Mg8O7(OH)2 in C2/m by r2SCAN+rVV10 → Debye-averaged speed of sound 5.95 km/s, highest acoustic velocity v_max over all propagation directions 9.96 km/s, speed of the slowest acoustic mode in its slowest direction 4.39 km/s, polycrystalline acoustic impedance 30.4 MRayl, Cahill's glass limit of the phonon thermal conductivity at 300 K 1.71 W/mK
GdMgAu2 in Fm-3m by DFT (PBE) (remark: metallic, and in good metals electrons carry most of the heat) → Debye-averaged speed of sound 1.10 km/s, highest acoustic velocity v_max over all propagation directions 3.07 km/s, speed of the slowest acoustic mode in its slowest direction 0.80 km/s, polycrystalline acoustic impedance 32.2 MRayl, Cahill's glass limit of the phonon thermal conductivity at 300 K 0.34 W/mK
CsRb2TaTe5 in P2_1 by r2SCAN+rVV10 (remark: metallic, and in good metals electrons carry most of the heat) → Debye-averaged speed of sound 1.44 km/s, highest acoustic velocity v_max over all propagation directions 3.05 km/s, speed of the slowest acoustic mode in its slowest direction 0.94 km/s, polycrystalline acoustic impedance 13.0 MRayl, Cahill's glass limit of the phonon thermal conductivity at 300 K 0.25 W/mK
AgScTi2Te6 in P-31m by DFT (r2SCAN) (remark: metallic, and in good metals electrons carry most of the heat) → Debye-averaged speed of sound 1.91 km/s, highest acoustic velocity v_max over all propagation directions 3.64 km/s, speed of the slowest acoustic mode in its slowest direction 1.43 km/s, polycrystalline acoustic impedance 19.5 MRayl, Cahill's glass limit of the phonon thermal conductivity at 300 K 0.39 W/mK
NaIn2AlF6 in Fm-3m by DFT (PBEsol) → Debye-averaged speed of sound 1.89 km/s, highest acoustic velocity v_max over all propagation directions 4.08 km/s, speed of the slowest acoustic mode in its slowest direction 1.46 km/s, polycrystalline acoustic impedance 17.6 MRayl, Cahill's glass limit of the phonon thermal conductivity at 300 K 0.64 W/mK
KAgO2 in Cmcm by r2SCAN+rVV10 → Debye-averaged speed of sound 1.78 km/s, highest acoustic velocity v_max over all propagation directions 6.76 km/s, speed of the slowest acoustic mode in its slowest direction 0.97 km/s, polycrystalline acoustic impedance 15.9 MRayl, Cahill's glass limit of the phonon thermal conductivity at 300 K 0.60 W/mK
NaZnAs in P4/nmm by r2SCAN+rVV10 → Debye-averaged speed of sound 2.65 km/s, highest acoustic velocity v_max over all propagation directions 4.88 km/s, speed of the slowest acoustic mode in its slowest direction 1.86 km/s, polycrystalline acoustic impedance 19.2 MRayl, Cahill's glass limit of the phonon thermal conductivity at 300 K 0.65 W/mK
Gd2ZnAl3 in P6_3/mmc by DFT (PBE) (remark: metallic, and in good metals electrons carry most of the heat) → Debye-averaged speed of sound 3.01 km/s, highest acoustic velocity v_max over all propagation directions 4.87 km/s, speed of the slowest acoustic mode in its slowest direction 2.50 km/s, polycrystalline acoustic impedance 28.9 MRayl, Cahill's glass limit of the phonon thermal conductivity at 300 K 0.70 W/mK